Calculated properties

K4Ta2Sb2O11N in Pm, monoclinic, far pair | PET-OMat-S (machine-learned potential) | pair interaction energy E_int (negative values indicate attraction) 0.039 eV